Calculated properties

With PBEsol+DMFT, we obtain for dicobalt boride (No. 140) a largest lasting magnetic moment of any d shell in the paramagnetic regime of 0.425 Bohr magnetons and a largest unscreened (instantaneous) d-shell local moment of 1.483 Bohr magnetons.
With r2SCAN+rVV10, we obtain for the (100) surface plane of SrFeRhAs2 (No. 119) (film thickness 4.0 Å) (remark: doubtful: it includes the strain energy of another functional's geometry) a γ_surf of 1.0 J/m².
Calculations on neutral copper in an interstitial position (Cu_i) in barium pyroselenite (No. 15) (pure-element reservoirs, 32-atom supercell) with vdW-DF-C09 (remark: doubtful: it includes the strain energy of another functional's geometry) yield a formation enthalpy of 1.2 eV.
With GGA-PBEsol, we obtain for iridium on a lattice site (IrAl) in aluminium (No. 139) (3.12% Ir substitution) a mean density of states in a window of roughly ±0.4 eV centred on EF of 0.396 states/eV per atom.
With r2SCAN+SOC, we obtain for a silver atom occupying a silicon lattice site (AgSi) in Mn5Si3-type pentatitanium trisilicide (substitution level 1/12) (remark: doubtful: it includes the strain energy of another functional's geometry) an energy of substitution of 3.0 eV.
With PET-OMat-S (machine-learned potential), we obtain for a neutral strontium vacancy (VSr) in SrMoNiP2 (No. 119) (pure-element reservoirs, 25-atom supercell) a formation enthalpy of 2.5 eV.
With GGA-PBEsol, we obtain for iron diindium tetrasulfide (No. 121) a magnetic moment per atom of 0.6 μB/atom.
With GGA-PBEsol, we obtain for the (010) surface plane of K5H3F2 (No. 12) (film thickness 7.7 Å) an ionization potential (IP) of 3.4 eV.
Calculations on the (010) surface of TaW2Mo (Immm) (6.7 Å film) with vdW-DF3-opt1 yield a calculated Eg of 0.0 eV.
With LAK, we obtain for dirubidium rhodizonate (No. 12) a median of the optical transition energies of 1.760 eV.
With HISS, we obtain for the (010) surface plane of Pb5S3Te2 (No. 166) (film thickness 6.5 Å) an ionization potential (IP) of 4.6 eV.
Calculations on a carbon atom occupying a nitrogen lattice site (CN) (site 2 of 3) in Ga2AlN3 (No. 9) (substitution level 1/24) with HSE yield an energy of substitution of 4.2 eV.
With r²SCAN, we obtain for a zirconium atom occupying a titanium lattice site (ZrTi) in NiCr2TiO6 (No. 146) (substitution level 1/4) an energy of substitution of -0.4 eV.
With PET-OMAD-S (machine-learned potential), we obtain for a neutral calcium vacancy (VCa) in Ca2Pd9Bi (No. 123) (pure-element reservoirs, 24-atom supercell) a formation enthalpy of 3.9 eV.
Calculations on an indium atom occupying a bismuth lattice site (InBi) (next to 1 Bi, 6 Ca and 1 Zn) in Ca2Zn2Bi3 (No. 2) (substitution level 1/12) with HSE yield an energy of substitution of 0.8 eV.
With MACE-MPA-0 (machine-learned potential), we obtain for Ta2Nb4MoC7 (No. 166) a polycrystalline shear modulus in the Voigt-Reuss-Hill approximation of 180.6 GPa, a Young's modulus (Voigt–Reuss–Hill average) of 461.8 GPa, an elastic stiffness c11 of 572.9 GPa, an elastic stiffness c12 of 211.8 GPa, an elastic stiffness c13 of 254.8 GPa and an elastic stiffness c33 of 538.3 GPa.
Calculations on a neutral Ag vacancy in K3Ag2F7 (Ccce) (24-atom cell) with vdW-DF-cx yield a mean density of states in a window of roughly ±0.4 eV centred on EF of 0.478 states/eV per atom.
With HSE, we obtain for the (11-20) surface plane of Cd2ZnSSe2 (No. 156) (film thickness 6.2 Å) a calculated minimum direct band gap of 2.621 eV.
Calculations on TiNb3Co7Cu (Cm) with r2SCAN+rVV10 yield a mean density of states in a window of roughly ±0.4 eV centred on EF of 1.284 states/eV per atom.
Calculations on a neutral bromine vacancy (VBr) in Fr4ClBr3 (No. 221) (pure-element reservoirs, 32-atom supercell) with r2SCAN+D3(BJ)-ATM (remark: doubtful: it includes the strain energy of another functional's geometry) yield a formation enthalpy of 4.4 eV.
Calculations on a neutral nickel vacancy (VNi) in Mo2NiAl5 (No. 123) (pure-element reservoirs, 32-atom supercell) with DFT-LDA (remark: doubtful: it includes the strain energy of another functional's geometry) yield a formation enthalpy of 1.6 eV.
With HSE, we obtain for the (11-20) surface plane of Mg2CdHgSe4 (No. 156) (film thickness 10.7 Å) a γ_surf of 0.3 J/m².
With DFT-LDA, we obtain for Hf5Si3 (No. 193) a mean density of states in a window of roughly ±0.4 eV centred on EF of 0.493 states/eV per atom.
With r2SCAN+rVV10, we obtain for a gold atom occupying a copper lattice site (AuCu) (next to 12 Cu) in AgCu4 (No. 139) (substitution level 1/20) a mean density of states in a window of roughly ±0.4 eV centred on EF of 0.266 states/eV per atom.